DFT results

- AgInTeSe (P1), ordering with P1 symmetry, 58% of pairs unlike: vdW-DF (remark: doubtful: it includes the strain energy of another functional's geometry) energy difference ΔE with respect to the I212121 ordered configuration 0.101 meV/atom
- KAlSeTe (P2221): DFT-LDA (remark: doubtful: it includes the strain energy of another functional's geometry) energy difference ΔE with respect to the I212121 ordered configuration -5.264 meV/atom
- AgGaSO (P1), ordering with P1 symmetry, 55% of pairs unlike: SevenNet-0 (machine-learned potential) (remark: doubtful: a label or description may not fit the structure that was computed) energy difference ΔE with respect to the I212121 ordered configuration -1.069 meV/atom
- AgPAsN (C2), ordering with C2 symmetry, 36% of pairs unlike: SevenNet-l3i5 (machine-learned potential) (remark: doubtful: the cells may differ in a second way, such as a distortion that only some of them made, so their differences needn't come from the stated change) energy difference ΔE with respect to the I212121 ordered configuration -80.02 meV/atom